First-principles data

LDA gives monoclinic PdNiPt10 [Cm] (remark: doubtful: it includes the strain energy of another functional's geometry) a mixing energy relative to Pt5Ni and Pt5Pd in the Amm2 structure of 19.16 meV/atom.